{"formula": "Σ7 (111) twist grain boundary in fluorite NiSi2", "xc": "PBEsol", "remark": "not checked against measurements", "σ_GB (grain boundary energy) [J/m^2]": 0.806}
{"formula": "(1 1 10)[1-10] symmetric tilt GB in C11b-structure WSi2", "xc": "r2SCAN", "remark": "not checked against measurements", "grain boundary formation energy [J/m^2]": 2.403, "excess volume per unit interface area [angstrom]": 0.30}
{"formula": "symmetric [010] tilt grain boundary on the (103) plane in beta-tin", "xc": "PBEsol", "remark": "the same calculation in r2SCAN missed its lab check; may depend on the cell's size; sensitive to the k-points", "σ_GB (grain boundary energy) [J/m^2]": 0.268}
{"formula": "Σ21 (111) twist grain boundary in fcc Ag", "xc": "PBEsol", "remark": "the same calculation in r2SCAN missed its lab check; sensitive to the k-points", "σ_GB (grain boundary energy) [J/m^2]": 0.254}
{"formula": "asymmetric 46.4° grain boundary (12 -11 5)/(16 -3 -5) (Σ29) in fluorite CoSi2", "xc": "PBEsol", "remark": "not checked against measurements; a lower structure may exist", "grain boundary formation energy [J/m^2]": 1.27}
{"formula": "Σ55 (9-52)[11-2] symmetric tilt grain boundary in bcc Nb", "xc": "r2SCAN", "remark": "this method missed its lab check", "grain boundary formation energy [J/m^2]": 1.246, "excess volume per unit interface area [angstrom]": 0.16}
{"formula": "asymmetric 61.9° grain boundary (1 -5 5)/(-7 -1 1) (Σ17) in fcc Ir", "xc": "RPBE", "remark": "not checked against measurements", "grain boundary formation energy [J/m^2]": 1.16}
{"formula": "the asymmetric 48.6° grain boundary (2 -5 0)/(-14 -1 8) (Σ87) in L12 Al3Sc", "xc": "PBEsol", "remark": "not checked against measurements", "grain boundary formation energy [J/m^2]": 1.2}
{"formula": "Σ77 (8-23)[11-2] symmetric tilt grain boundary in CsCl-type NiAl", "xc": "RPBE", "remark": "not checked against measurements", "σ_GB (grain boundary energy) [J/m^2]": 1.076}
{"formula": "the Σ89 (850)[001] symmetric tilt grain boundary in fcc Al", "xc": "PBEsol", "remark": "the same calculation in r2SCAN missed its lab check", "σ_GB (grain boundary energy) [J/m^2]": 0.541}
{"formula": "Σ11(441)/(-2-25)[1-10] asymmetric tilt GB in fcc Au", "xc": "PBEsol", "remark": "the same calculation in r2SCAN missed its lab check; a lower structure may exist; may depend on the cell's size", "σ_GB (grain boundary energy) [J/m^2]": 0.422}
{"formula": "Σ41 (338)[1-10] symmetric tilt grain boundary in bcc Mo", "xc": "PBEsol", "remark": "the same calculation in r2SCAN missed its lab check", "σ_GB (grain boundary energy) [J/m^2]": 1.837}